Simulation summary

Ru (ruthenium) (P6_3/mmc), randomly placed Ag atoms on Ru sites, 6.2 defects per 100 lattice sites by LDA on PBEsol geometries → N(E_F) 0.83 states/(eV atom)